Simulation summary

Compound & System & Theory & Result \\
\hline
gaseous AuCl(N2)⁻ & doublet, in loosely held pieces, anion of: chloro(dinitrogen)gold & ωB97X-D3(BJ) & Hirshfeld partial charge on gold -0.40 e; Hirshfeld partial charge on chlorine -0.55 e; Hirshfeld spin on Au 0.84; Hirshfeld spin on Cl 0.15 \\
gaseous AuMe⁺ & doublet, cation of: methylgold & ωB97X-D3(BJ) & Hirshfeld partial charge on gold 0.77 e; net Hirshfeld charge on the Me ligand 0.23 e; Hirshfeld spin on Au 0.67; net Hirshfeld spin population (α − β) on Me 0.33 \\
gaseous AuCl(NH3)⁺ & doublet, cation of: amminechlorogold & ωB97X-D3(BJ) & Hirshfeld partial charge on gold 0.42 e; Hirshfeld partial charge on chlorine 0.18 e; Hirshfeld partial charge of the ammonia ligand 0.40 e; Hirshfeld spin on Au 0.26; Hirshfeld spin on Cl 0.73; Hirshfeld spin on the ammonia ligand 0.01 \\
gaseous Au(CO)⁺ & singlet, cation of: carbonylgold & ωB97X-D3(BJ) & Hirshfeld partial charge on gold 0.72 e; charge on the carbonyl ligand from Hirshfeld population analysis 0.28 e \\